## triclinic V₄FeO₁₂ (space group P1, #1)
r2SCAN+U results
net moment: 0.00 μB/atom

## tetragonal Ga₂NiMn (space group P4/mmm, #123)
r²SCAN results
net moment: 0.00 μB/atom

## Sc5CuAl4 (space group P4/mmm)
r²SCAN results
net moment: 0.00 μB/atom

## CaCo(SeO4)2 (space group R-3)
r2SCAN+U results
net moment: 0.25 μB/atom

## triclinic NiCu₂Rb₂Cl₆ (space group P1̄, #2)
r2SCAN+U+rVV10 results
net moment: 0.00 μB/atom

## Na4EuSi2Po6 (space group C2)
r2SCAN+rVV10 results
net moment: 0.54 μB/atom

## cubic GaMn₅Se₈ (space group F4̄3m, #216)
r²SCAN results
net moment: 0.86 μB/atom

## BaCe4S8 (space group C2/m)
r2SCAN+rVV10 results
net moment: 0.00 μB/atom

## Ti5WAl4 (space group P4/mmm)
r²SCAN results
net moment: 0.00 μB/atom

## orthorhombic PuBaRb₂O₅ (space group Immm, #71)
r2SCAN+U results
net moment: 0.00 μB/atom

## orthorhombic Sn₂CoZr₃ (space group Pnma, #62)
r²SCAN results
net moment: 0.00 μB/atom

## orthorhombic ZnAgCaBa (space group Amm2, #38)
r²SCAN results
net moment: 0.04 μB/atom

## triclinic MnNa₄O₄ (space group P1̄, #2)
r2SCAN+U results
net moment: 0.33 μB/atom

## tetragonal PuKF₄ (space group P4/mmm, #123)
r2SCAN+U results
net moment: 0.00 μB/atom

## tetragonal Ni₂FeV (space group P4/mmm, #123)
r²SCAN results
net moment: 0.22 μB/atom

## monoclinic CoLa₃Ge (space group P2₁/m, #11)
r²SCAN results
net moment: 0.00 μB/atom

## tetragonal Pt₅Ni₄ (space group I4/mmm, #139)
r²SCAN results
net moment: 0.53 μB/atom

## trigonal Ga₂NiSe₄ (space group P3̄m1, #164)
r2SCAN+rVV10 results
net moment: 0.00 μB/atom

## monoclinic Cu₂Sr₂TeO₆Br₂ (space group P2₁/c, #14)
r2SCAN+U results
net moment: 0.00 μB/atom

## tetragonal Ir₅RhMg₂B₂ (space group P4/mbm, #127)
r²SCAN results
net moment: 0.00 μB/atom

## tetragonal BiZn₂Y₅ (space group I4/mcm, #140)
r²SCAN results
net moment: 0.04 μB/atom

## rhombohedral Re₃CrSc₂ (space group R3̄m, #166)
r²SCAN results
net moment: 0.00 μB/atom

## D019 MoCo3 (space group P63/mmc)
r²SCAN results
net moment: 0.00 μB/atom

## ScTiP (space group P4/nmm)
r²SCAN results
net moment: 0.15 μB/atom

## AgGaCr4Se8 (space group F-43m)
r²SCAN results
net moment: 0.86 μB/atom

## Ba2CaAg2CuF14 (space group C2/c)
r2SCAN+U results
net moment: 0.00 μB/atom

## Ca8Al2Ge (space group Immm)
r²SCAN results
net moment: 0.14 μB/atom

## monoclinic V₂MnLi₃S₆ (space group C2/m, #12)
r²SCAN results
net moment: 0.67 μB/atom

## triclinic Pu₃SrRb₂O₁₂ (space group P1̄, #2)
r²SCAN results
net moment: 0.11 μB/atom

## orthorhombic AlMnBiO₅ (space group Pbam, #55)
r2SCAN+U results
net moment: 0.00 μB/atom

## triclinic PdBr₄Cl (space group P1̄, #2)
r2SCAN+rVV10 results
net moment: 0.00 μB/atom

## Ti2MnNiRh2Al2 (space group P-4m2)
r²SCAN results
net moment: 0.03 μB/atom